First-principles data

According to r²SCAN+rVV10, a (001)-oriented triclinic C₂H₈Br₃CuNO surface (space group P1̄, #2) (Br termination above H and Cu, from the bulk band edges) has an electron affinity of 5.72 eV.
At the hybrid DFT (HSE06) level, a N atom occupying an O lattice site in orthorhombic AgMgVO₄ (space group Pnma, #62) (Wyckoff position 8d at (0.11, 0.55, 0.68)) shows a transition level above valence band (+1/0) of 0.61 eV, a transition level below conduction band (+1/0) of 3.21 eV, a transition level above valence band (0/-1) of 1.14 eV and a transition level below conduction band (0/-1) of 2.68 eV.
According to DFT (r2SCAN), a defect pair of a missing N atom and a B atom occupying a Si lattice site in beta-silicon nitride (space group P6₃/m, #176) (remark: B_Si–v_N(-2) has rearranged away from the named sites) has a metastable transition level above valence band (-1/-2) of 3.93 eV.
At the DFT (r2SCAN) level, the (110) surface of half-Heusler ScNiSb (space group F-43m) (ending in ScNiSb over ScNiSb) shows a tensile surface stress averaged over directions of 1.0 N/m.
At the hybrid DFT (HSE06) level, a (111)-oriented triclinic C₄H₁₄MnN₈O₆ surface (space group P1̄, #2) (H (out of CH₃N) termination above O, half a layer of H, half a layer of H, half a layer of H, O, N, CH₂N (out of CH₃N) and CH, from the bulk band edges) shows an ionization potential of 5.16 eV.
According to DFT (r2SCAN), a neutral B vacancy in PuTcB2 (space group Pnma) (B-rich) has a defect formation energy of 2.29 eV.
At the hybrid DFT (HSE06) level, a random alloy of Ti0.625Hf0.375O2 (space group Pbca) shows a calculated band gap with spin-orbit coupling of 4.21 eV and a calculated gap bowing of 2.04 eV.
At the r²SCAN with HSE06 band edges level, O vacancy in Ba3Sc(CO3)F7 (space group Cmcm) (site 8g at 0.1 0.59 0.25) (remark: further charges may be stable) shows a transition level above valence band (+2/+1) of 2.53 eV, a transition level below conduction band (+2/+1) of 4.62 eV, a transition level above valence band (+1/0) of 3.02 eV, a transition level below conduction band (+1/0) of 4.13 eV, a transition level above valence band (0/-1) of 6.19 eV and a transition level below conduction band (0/-1) of 0.96 eV.
According to DFT (r2SCAN), a neutral Ce vacancy in CeHf7O16 (space group P1) (Ce-rich) has a defect formation energy of 14.85 eV.
At the DFT (r2SCAN) level, a (0001)-oriented MoFe₂ Laves phase surface (space group P6₃/mmc, #194) (Mo termination above Fe) shows a work function of 4.38 eV.
At the DFT (r2SCAN) level, a randomly mixed alloy of Cu₂GeSe₂.₂₆₇S₀.₇₃₃ (space group Imm2, #44) shows a mean nearest neighbour distances (Cu–Se) of 2.40 Å, a mean nearest neighbour distances (Cu–S) of 2.27 Å, a mean nearest neighbour distances (Ge–Se) of 2.43 Å and a mean nearest neighbour distances (Ge–S) of 2.33 Å.
At the r²SCAN on a learned potential's paths level, diffusion of interstitial Ni in hexagonal Zr₂Ni₁₂P₇ (space group P6̄, #174) (path: the easiest) shows a migration barrier of 2.64 eV.